Within r2SCAN+U, LiAgNpCl6 (P-31c) is found to have an unsigned on-site spin magnetic moment (Np, w/ SOC) of 2.74 μB and a net spin moment μ_S from a spin-orbit calculation of 2.87 μB per formula unit.

CoNiSn2 (P2/m) was studied in DFT-r2SCAN, where its unsigned on-site spin magnetic moment (Co, w/ SOC) equals 0.92 μB.

intermetallic CoNi2Sn4 (R-3m, No. 166) was studied in DFT-r2SCAN, where its unsigned on-site spin magnetic moment (Co, w/ SOC) equals 1.44 μB.

potassium plutonium hafnium telluride (K2Pu2HfTe6) (C2/m, No. 12) was studied in r2SCAN+rVV10, where its unsigned on-site spin magnetic moment (Pu, w/ SOC) equals 4.78 μB.

intermetallic CrIr (Pnma, No. 62) was studied in DFT-r2SCAN, where its unsigned on-site spin magnetic moment (Cr, w/ SOC) equals 2.44 μB.

Within DFT-r2SCAN, uranium chromium phosphide (UCr6P4) (Pmmn, No. 59) is found to have an unsigned on-site spin magnetic moment (U, w/ SOC) of 1.95 μB.

Within DFT-r2SCAN, Ti4AlBi2 (I4/mcm) is found to have an unsigned on-site spin magnetic moment (Ti, w/ SOC) of 0.72 μB and a net spin moment μ_S from a spin-orbit calculation of 3.81 μB per formula unit.

Within r2SCAN+U, Fr2TlCoF6 (Immm) is found to have an unsigned on-site spin magnetic moment (Co, w/ SOC) of 3.13 μB.

lithium protactinium plutonium chloride (Li2PaPuCl8) (P-1, No. 2) was studied in r2SCAN+U, where its unsigned on-site spin magnetic moment (Pa, w/ SOC) equals 1.15 μB, its unsigned on-site spin magnetic moment (Pu, w/ SOC) equals 5.02 μB and its net spin moment μ_S from a spin-orbit calculation equals 6.77 μB per formula unit.

Within DFT-r2SCAN, half-Heusler MnPtSn (F-43m) is found to have an unsigned on-site spin magnetic moment (Mn, w/ SOC) of 4.08 μB and a net spin moment μ_S from a spin-orbit calculation of 3.95 μB per formula unit.

Within r2SCAN+rVV10, cesium rubidium niobium iodide (CsRbNbI6) (C2, No. 5) is found to have an unsigned on-site spin magnetic moment (Nb, w/ SOC) of 0.80 μB and a net spin moment μ_S from a spin-orbit calculation of 1.00 μB per formula unit.

Within DFT-r2SCAN, intermetallic CePtAl2 (Cmcm, No. 63) is found to have an unsigned on-site spin magnetic moment (Ce, w/ SOC) of 0.98 μB.

thallium lead neptunium bromide (TlPb2NpBr8) (P2/m, No. 10) was studied in r2SCAN+U, where its unsigned on-site spin magnetic moment (Np, w/ SOC) equals 3.65 μB and its net spin moment μ_S from a spin-orbit calculation equals 3.88 μB per formula unit.

Within DFT-r2SCAN, HfFeRuGa (I-4m2) is found to have an unsigned on-site spin magnetic moment (Fe, w/ SOC) of 2.00 μB.

SrUBr6 (C2/c) was studied in r2SCAN+rVV10, where its unsigned on-site spin magnetic moment (U, w/ SOC) equals 1.82 μB and its net spin moment μ_S from a spin-orbit calculation equals 1.90 μB per formula unit.

Within r2SCAN+rVV10, lithium manganese uranium telluride (Li2MnUTe4) (P2/m, No. 10) is found to have an unsigned on-site spin magnetic moment (Mn, w/ SOC) of 4.48 μB, an unsigned on-site spin magnetic moment (U, w/ SOC) of 2.12 μB and a net spin moment μ_S from a spin-orbit calculation of 6.93 μB per formula unit.